| crystal | symmetry | case | functional | result |
|---|---|---|---|---|
| tetragonal WSi2 (tungsten silicide) | I4/mmm, no. 139 | C11b-type, [100] tensile test with a constant 2 GPa hydrostatic tensile preload, lateral and shear stresses relaxed, stress and strain zeroed at the preload | DFT (r2SCAN) | minimum eigenvalue of the acoustic tensor at 10% tensile strain 113.6 GPa; minimum eigenvalue of the acoustic tensor at 12.5% tensile strain 91.9 GPa |
| rhombohedral LiNbO3 (lithium metaniobate) | R3c, no. 161 | LiNbO3-type crystal, [1-100] shear loading on (0001), cell otherwise free to relax | DFT (r2SCAN) | minimum acoustic wave modulus ρv_min² (14% shear strain) 5.6 GPa |